DFT results

Crystal	Space group	System	Theory	Result	experiment
Ti2Fe7Al2Si	Immm	-	r2SCAN	shear modulus 135 GPa; elastic modulus (E) 325 GPa	-
paraelectric lithium metaniobate	R-3c, no. 167	-	HSE06	high-frequency dielectric constant ε∞ 5.19; wavenumber of the lowest optical phonon at the Γ point -224 cm⁻¹; maximum phonon frequency ω_max at Γ (with NAC) 907 cm⁻¹	LiNbO3 (R3c): electronic permittivity = 4.5 (single crystal, at 1060 nm, square of refractive index at 1.06 um)
LiSc2Au	F-43m	-	r2SCAN	volume 18.0 Å³ per atom	-
schafarzikite-type MgSb2O4	-	temperature: 900, bands: hse06, carriers: holes, doping: 19	strained cells' stresses (r2SCAN)	longitudinal elastic modulus (AMSET input) 91 GPa	-